binary-encounter-Bethe (BEB) theory on G0W0 levels//ωB97X-D3(BJ) gives gaseous Ir(OH)3 (name: trihydroxoiridium) (remark: not checked against measurements) a total electron-impact ionization cross section at 10 eV of 0.380 Å², a total electron-impact ionization cross section at 12 eV of 1.10 Å², a total electron-impact ionization cross section at 15 eV of 2.47 Å², a total electron-impact ionization cross section at 20 eV of 5.08 Å², a total electron-impact ionization cross section at 30 eV of 8.77 Å² and a total electron-impact ionization cross section at 50 eV of 12.0 Å².
DD-r2SCAN predicts that O-site N (NO) in ferroelectric orthorhombic HfO2 (O site in a shell of 4 Hf, mean radius 2.18 Å, charge states +5 and +4 with net moments of 0 μB and 1 μB respectively, the +4 state being metastable) (remark: it has rearranged away from the named sites; one charge is never the lowest (negative U); an unsure charge correction; a lower structure may be missing; such values missed their lab check) has a vertical emission energy if radiative (electron capture at charge +5) of 1.20 eV, a vertical photoionization energy (electron release from charge +4) of 4.11 eV, a vertical emission energy if radiative (hole capture at charge +4) of 2.76 eV and a vertical photoionization energy (hole release from charge +5) of 5.67 eV.
rev-vdW-DF2 gives Al(CH3)F* → AlF* + CH3* on D0₂₃ ZrAl3(110) (Al-terminated) (remark: this method puts whole depositions too far uphill) a reaction energy (each species adsorbed separately) of 0.60 eV.
rev-vdW-DF2 predicts that the reaction MoH* + H* → Mo* + H2* on Mo/Si-terminated tetragonal MoSi2(110) (remark: this method missed its lab check) has an activation barrier from the separately adsorbed reactants of 0.38 eV.